With RPBE + transition-state theory with a kT/h prefactor, we obtain for a Si dangling bond (backed by two Si and one Ge, a centre of the Pb family) near the interface of SiO2 on strained Si0.75Ge0.25(001), lattice-matched in-plane to Si (0.9 Å into the Si0.75Ge0.25 from interface 1, total charge 0, reaction: Si-F + H2O → Si-OH + HF) (remark: one path at one site in one model; not checked against measurements) a log10 of the reverse-reaction rate per second with zero-point vibrational energy correction, 125 °C of 3.3 and a log10 of the reverse-reaction rate per second with zero-point vibrational energy correction, 400 °C of 7.4.
With r2SCAN + transition-state theory with a kT/h prefactor, we obtain for near-interface O vacancy in Al2O3/Al0.25Ga0.75N(0001) (2.7 Å into the amorphous Al2O3 from interface 1, the Ga face, (0001), of Al0.25Ga0.75N against Al2O3, total charge +2, reaction: H in the O vacancy + H on a nearby anion → the vacancy + H2) (remark: one path at one site in one model; the products have a lower arrangement; not checked against measurements) a log10 of the reverse-reaction rate per second with zero-point vibrational energy correction, 125 °C of 6.0 and a log10 of the reverse-reaction rate per second with zero-point vibrational energy correction, 400 °C of 9.0.
With RPBE + transition-state theory with a kT/h prefactor, we obtain for a Si dangling bond with mixed back-bonding (two O, one Si) near SiO2-covered Si(110) (1.4 Å into the amorphous SiO2 from interface 1, total charge 0, reaction: Si-H + NH3 → Si-NH2 + H2) (remark: one path at one site in one model; an end point may not be fully relaxed; more than one step, with one saddle converged; not checked against measurements) a log10 of the reverse-reaction rate per second with zero-point vibrational energy correction, 125 °C of -13.8 and a log10 of the reverse-reaction rate per second with zero-point vibrational energy correction, 400 °C of -2.7.
With RPBE + transition-state theory with a kT/h prefactor, we obtain for an O vacancy in the near-interface region of amorphous Al2O3 on a single MoS2 layer (6.2 Å into the amorphous Al2O3 from interface 1, total charge 0, reaction: the O vacancy + H2 → 2 H on its cations) (remark: one path at one site in one model; may include a change elsewhere in the stack; the H2 is bound to the site; more than one step, with one saddle converged; not checked against measurements) a log10 of the reverse-reaction rate per second with zero-point vibrational energy correction, 125 °C of -20.1 and a log10 of the reverse-reaction rate per second with zero-point vibrational energy correction, 400 °C of -6.4.
With HSE06+D3(BJ) + transition-state theory with a kT/h prefactor, we obtain for an O vacancy in the near-interface region of amorphous SiO2 on a single MoS2 layer (4.5 Å into the amorphous SiO2 from interface 1, total charge 0, reaction: Si-Si + H2O → Si-OH + H-Si) (remark: one path at one site in one model; may include a change elsewhere in the stack; the products have a lower arrangement; not checked against measurements) a log10 of the reverse-reaction rate per second with zero-point vibrational energy correction, 125 °C of -20.8 and a log10 of the reverse-reaction rate per second with zero-point vibrational energy correction, 400 °C of -6.8.